First-principles data

Task: estimate the BLYP result for monoclinic Ag8Al3Ga3 in Pm (Pm site ordering, fraction of unlike pairs = 29%) (remark: doubtful: it includes the strain energy of another functional's geometry).
Answer: energy per atom referenced to the Pm-ordered phase with 67% unlike pairs -4.915 meV atom⁻¹